1. kesterite copper zinc germanium sulfide, Ti-for-Zn substitution, substitution level 1/4: PBEsol+DMFT long-time d-shell moment in the paramagnet (maximum over sites) 1.815 Bohr magnetons, highest instantaneous on-site magnetic moment of the d electrons 2.106 Bohr magnetons
2. Mo2Rh3Co3 (space group P-6m2): PBEsol+DMFT long-time d-shell moment in the paramagnet (maximum over sites) 0.419 Bohr magnetons, highest instantaneous on-site magnetic moment of the d electrons 1.798 Bohr magnetons
3. LuCoH3 (space group Cmcm): PBEsol+DMFT long-time d-shell moment in the paramagnet (maximum over sites) 0.243 Bohr magnetons, highest instantaneous on-site magnetic moment of the d electrons 1.351 Bohr magnetons, quasiparticle mass enhancement 1.460
4. TiNb2Ge2 (space group P4/mbm): PBEsol+DMFT long-time d-shell moment in the paramagnet (maximum over sites) 0.062 Bohr magnetons, highest instantaneous on-site magnetic moment of the d electrons 1.731 Bohr magnetons, quasiparticle mass enhancement 1.133
5. PtNiAl2 (space group Fm-3m), (110) surface, 4.2-Å-thick slab: PBEsol+DMFT long-time d-shell moment in the paramagnet (maximum over sites) 0.121 Bohr magnetons, highest instantaneous on-site magnetic moment of the d electrons 0.973 Bohr magnetons, quasiparticle mass enhancement 1.212
6. CV2 (space group P-3m1): PBEsol+DMFT long-time d-shell moment in the paramagnet (maximum over sites) 0.092 Bohr magnetons, highest instantaneous on-site magnetic moment of the d electrons 1.771 Bohr magnetons
7. TiTa4C4 (space group I4/m): PBEsol+DMFT long-time d-shell moment in the paramagnet (maximum over sites) 0.192 Bohr magnetons
8. VIrGa (space group P-62m), (10-10) surface, 18.6-Å-thick slab: PBEsol+DMFT (remark: doubtful: the result may owe much to the strain of another method's geometry) long-time d-shell moment in the paramagnet (maximum over sites) 0.848 Bohr magnetons, highest instantaneous on-site magnetic moment of the d electrons 2.104 Bohr magnetons, quasiparticle mass enhancement 1.403
9. ScMnCo2C (space group P2/m): PBEsol+DMFT long-time d-shell moment in the paramagnet (maximum over sites) 1.265 Bohr magnetons, highest instantaneous on-site magnetic moment of the d electrons 2.190 Bohr magnetons
10. LaIrRhSnP (space group P4/nmm), (100) surface, 6.2-Å-thick slab: PBEsol+DMFT long-time d-shell moment in the paramagnet (maximum over sites) 0.058 Bohr magnetons, highest instantaneous on-site magnetic moment of the d electrons 1.179 Bohr magnetons, quasiparticle mass enhancement 1.044
11. VCu5Al2 (space group Pmmm), neutral vanadium vacancy, 32-site supercell: PBEsol+DMFT long-time d-shell moment in the paramagnet (maximum over sites) 1.965 Bohr magnetons, highest instantaneous on-site magnetic moment of the d electrons 2.635 Bohr magnetons
12. full-Heusler Co2FeSi, Na-for-Co substitution, substitution level 1/16: PBEsol+DMFT long-time d-shell moment in the paramagnet (maximum over sites) 2.531 Bohr magnetons, highest instantaneous on-site magnetic moment of the d electrons 2.726 Bohr magnetons
13. Pt2Ni3 (space group I4/mmm): PBEsol+DMFT long-time d-shell moment in the paramagnet (maximum over sites) 0.451 Bohr magnetons, highest instantaneous on-site magnetic moment of the d electrons 1.060 Bohr magnetons
14. InNiSb (space group F-43m), neutral In vacancy, 24-atom cell: PBEsol+DMFT long-time d-shell moment in the paramagnet (maximum over sites) 0.061 Bohr magnetons, highest instantaneous on-site magnetic moment of the d electrons 0.961 Bohr magnetons
15. Heusler FeCo2Ge (space group Fm-3m), Mg-for-Co substitution, substitution level 1/16: PBEsol+DMFT long-time d-shell moment in the paramagnet (maximum over sites) 2.548 Bohr magnetons, highest instantaneous on-site magnetic moment of the d electrons 2.740 Bohr magnetons
16. TiNb2CN2 (space group I4/mmm), (110) surface, 4.3 Å film: PBEsol+DMFT long-time d-shell moment in the paramagnet (maximum over sites) 0.118 Bohr magnetons, highest instantaneous on-site magnetic moment of the d electrons 1.617 Bohr magnetons, quasiparticle mass enhancement 1.131
17. TiTaGe (space group P-62m): PBEsol+DMFT long-time d-shell moment in the paramagnet (maximum over sites) 0.151 Bohr magnetons, highest instantaneous on-site magnetic moment of the d electrons 1.615 Bohr magnetons, quasiparticle mass enhancement 1.111
18. Ti2Cu3Al (space group Cmmm), (010) surface, 19.0 Å film: PBEsol+DMFT long-time d-shell moment in the paramagnet (maximum over sites) 0.484 Bohr magnetons, highest instantaneous on-site magnetic moment of the d electrons 1.763 Bohr magnetons, quasiparticle mass enhancement 1.379
19. Pt4NiAu (space group P4/mmm), (110) surface, 7.8-Å-thick slab: PBEsol+DMFT long-time d-shell moment in the paramagnet (maximum over sites) 0.542 Bohr magnetons, highest instantaneous on-site magnetic moment of the d electrons 1.083 Bohr magnetons, quasiparticle mass enhancement 1.393
20. LaPd4Sn6, (001) film, about 10 Å thick (on the ordered crystal's own axes), with In for the outermost Sn: PBEsol+DMFT long-time d-shell moment in the paramagnet (maximum over sites) 0.013 Bohr magnetons, highest instantaneous on-site magnetic moment of the d electrons 0.670 Bohr magnetons, quasiparticle mass enhancement 1.004
21. Ir7Ni (space group Fm-3m), Pt-for-Ni substitution, substitution level 1/4: PBEsol+DMFT long-time d-shell moment in the paramagnet (maximum over sites) 0.269 Bohr magnetons, highest instantaneous on-site magnetic moment of the d electrons 1.078 Bohr magnetons
22. CaMnOS (space group Cmc21), (100) surface, 5.6-Å-thick slab: PBEsol+DMFT (remark: not the ground state) long-time d-shell moment in the paramagnet (maximum over sites) 4.775 Bohr magnetons, highest instantaneous on-site magnetic moment of the d electrons 4.799 Bohr magnetons
23. CoAgCu3 (space group R3m), neutral Cu vacancy (next to 3 Ag and 9 Cu), 35-site supercell: PBEsol+DMFT long-time d-shell moment in the paramagnet (maximum over sites) 1.109 Bohr magnetons, highest instantaneous on-site magnetic moment of the d electrons 1.686 Bohr magnetons
24. Co3Al (space group P-6m2), (11-20) surface, 6.4-Å-thick slab: PBEsol+DMFT long-time d-shell moment in the paramagnet (maximum over sites) 1.454 Bohr magnetons, highest instantaneous on-site magnetic moment of the d electrons 1.823 Bohr magnetons, quasiparticle mass enhancement 2.768
25. CoTl2GeO6 (space group R3), Pb-for-Tl substitution (site 2 of 2), substitution level 1/8: PBEsol+DMFT long-time d-shell moment in the paramagnet (maximum over sites) 2.838 Bohr magnetons, highest instantaneous on-site magnetic moment of the d electrons 2.872 Bohr magnetons
26. CaMnFeGe2 (space group I-4m2): PBEsol+DMFT long-time d-shell moment in the paramagnet (maximum over sites) 2.897 Bohr magnetons, highest instantaneous on-site magnetic moment of the d electrons 3.218 Bohr magnetons
27. Fe2Ni3Cu (space group P4/mmm), (110) surface, 5.3-Å-thick slab: PBEsol+DMFT long-time d-shell moment in the paramagnet (maximum over sites) 2.722 Bohr magnetons, highest instantaneous on-site magnetic moment of the d electrons 2.871 Bohr magnetons
28. V2FeNiSn2 (space group I-42d), (110) surface, 4.1-Å-thick slab: PBEsol+DMFT long-time d-shell moment in the paramagnet (maximum over sites) 1.851 Bohr magnetons, highest instantaneous on-site magnetic moment of the d electrons 2.577 Bohr magnetons, quasiparticle mass enhancement 2.423
29. LaCoNiAs2 (space group Cmme): PBEsol+DMFT long-time d-shell moment in the paramagnet (maximum over sites) 0.145 Bohr magnetons, highest instantaneous on-site magnetic moment of the d electrons 1.385 Bohr magnetons
30. VSnSe4 (space group C2/m), isolated sheet, 1L: PBEsol+DMFT long-time d-shell moment in the paramagnet (maximum over sites) 0.881 Bohr magnetons, highest instantaneous on-site magnetic moment of the d electrons 1.984 Bohr magnetons, quasiparticle mass enhancement 1.869
31. TaMoN (space group P4/nmm), Co-for-Mo substitution, substitution level 1/8: PBEsol+DMFT long-time d-shell moment in the paramagnet (maximum over sites) 1.079 Bohr magnetons, highest instantaneous on-site magnetic moment of the d electrons 1.725 Bohr magnetons
32. CrIn2Se4 (space group Imma), neutral In-on-Cr antisite, 28-site supercell: PBEsol+DMFT long-time d-shell moment in the paramagnet (maximum over sites) 4.268 Bohr magnetons, highest instantaneous on-site magnetic moment of the d electrons 4.357 Bohr magnetons